{"formula": "cubic SiC", "sg": "F-43m, #216", "case": "N_C at the Si core of the 30° Shockley partial dislocation, Burgers vector 1/6⟨112⟩, line along ⟨110⟩, glide plane (111), core structure: glide set, with its core atoms paired along the line, one defect per 12.3 Å of line", "xc": "r2SCAN", "dNN(N) at the dislocation core, q = +1 [Å]": 1.84, "net atomic charge of N at the dislocation core from Löwdin population analysis, charge state +1 [e]": -0.87, "lowest-energy site to core center distance (q = +1) [Å]": 2.4, "excess Voronoi volume, in the undecorated dislocation core, of the lowest-energy site for defect charge +1 [%]": -3.0}